First-principles data

Task: estimate the HSE06 without dispersion (on r2SCAN+U+rVV10's structures) result for InVTe2O8 in P21/c (scheme: MBD-FI, parts: layers).
Answer: exfoliation energy (HSE06, no vdW correction) 5.2 meV Å⁻²

Q: What does r²SCAN give for CaSiO3 (calcium metasilicate) in P21/c?
A: The ρ_calc is 3.15 g/cm³, the E_compound − E_competing phases is 30 meV atom⁻¹ and the crystal binding energy relative to isolated atoms is 6.30 eV/atom.
When CaSiO3 (phase not stated) is measured, the density is 2.9 g/cm³.

Task: estimate the r²SCAN result for a (10-10) slab of HgTi3N2 in P63/mmc (remark: on (10−10), with the saddle 0.62 eV below the gas).
Answer: ΔE‡_diss from H2O(g) (r²SCAN) 0.00 eV

Q: What does HSE06 give for Au2GaAlSe4 in I-4?
A: The calculated electronic band gap is 0.73 eV.

Q: What does optB86b-vdW give for MoSe11F72 in P-3?
A: The formation enthalpy is -1.75 eV/atom.

Task: estimate the HSE06 result for Ga4GeSb2Te in I-42m.
Answer: calculated electronic band gap 0.90 eV

Task: estimate the r²SCAN result for a (102) slab of Pr2CuAg in P4/mmm.
Answer: surface energy σ 0.88 J/m^2

Task: estimate the r²SCAN result for the (10-12) surface of Ti2VC3 in P-3m1.
Answer: surface energy σ 1.54 J/m^2

Task: estimate the r²SCAN result for Heusler Ni2TiGa.
Answer: modulus of elasticity in shear 57 GPa and E-modulus 154 GPa

Q: What does r²SCAN give for Fe3Al3Si2 in P-1?
A: The K_0 is 149 GPa.

Task: estimate the r²SCAN result for Nb2Te in P4/nmm.
Answer: K_0 55 GPa

Q: What does r²SCAN give for UHfNb2C4 in P2/m?
A: The atomic volume is 12.4 Å³/atom.